Simulation summary

Within TM, a V(C)^0 center (next to 6 Hf) in Hf3TiC2N2 (space group P4/mmm) (32-atom cell) is found to have an electronic density of states near the Fermi level (within about 0.4 eV) of 0.327 states/eV per atom.